Simulation summary

## V_O near the a-HfO2/a-In2O3 interface, 0.6 Å into the amorphous In2O3 from interface 1, at a site bonded to 1 Hf + 2 In
DFT-HSE06 results
remark: one site in one model; a metastable level; the glass itself may hold the carrier; this method missed its lab check
ε(+1/0) − E_VBM, a-In2O3: 1.89 eV
E_CBM(a-In2O3) − ε(+1/0): 0.14 eV
ε(+1/0) − E_VBM, a-HfO2: 2.18 eV
E_CBM(a-HfO2) − ε(+1/0): 3.37 eV